| crystal | symmetry | case | method | remark | result |
|---|---|---|---|---|---|
| tetragonal Fe5CoNi2 | I4/mmm | +2% biaxial strain in the (001) plane | r2SCAN-L | - | electronic density of states near the Fermi level (within about 0.2 eV) 0.717 states/eV per atom; electron spin polarization in an energy window around E_F -58.96 %; highest spin magnetic moment among all atomic sites 2.700 μ_B |
| rhombohedral Li7TaO6 | R3 | +4.5% shear strain between [11-20] and [1-100] | vdW-DF-C09 | doubtful | effective mass of electrons 2.25 m_0 |
| tetragonal Mg2BeZn2Te5 | I-4m2 | -2.4% uniaxial strain along [110], other dimensions held | HSE06 | - | calculated band gap 2.79 eV |
| hexagonal Y3Au2Ag3 | P-62m | +3% uniaxial strain along [11-20] | LDA | - | electronic density of states near the Fermi level (within about 0.2 eV) 0.599 states/eV per atom |